DFT results

surface reaction C₂H₅* + O* ⟶ CH₃CH* + OH* on the Rh(111) slab by harmonic transition-state theory on rev-vdW-DF2 (remark: this method missed its lab check on barriers) → log10 of the forward rate constant in s⁻¹ at 200 °C, per site at unit coverages 0.5, log10 of the forward rate constant in s⁻¹ at 300 °C, per site at unit coverages 2.7, log10 of the forward rate constant in s⁻¹ at 400 °C, per site at unit coverages 4.2, log10 of the reverse rate coefficient in s⁻¹ per surface site at 300 °C, for unit coverages of the reacting species 1.7
the reaction cyclo[C(CH2CH2)CHCHCHCH]* + O* → cyclo[C(CHCH2)CHCHCHCH]* + OH* on Ru(10-11) by harmonic transition-state theory on optB88-vdW//rev-vdW-DF2 (remark: the same calculation in rev-vdW-DF2 missed its lab check on barriers; only an estimate, as no saddle converged) → log10 of the forward rate constant in s⁻¹ at 200 °C, per site at unit coverages 2.1, log10 of the forward rate constant in s⁻¹ at 300 °C, per site at unit coverages 4.0, log10 of the forward rate constant in s⁻¹ at 400 °C, per site at unit coverages 5.4, log10 of the reverse rate coefficient in s⁻¹ per surface site at 300 °C, for unit coverages of the reacting species 2.0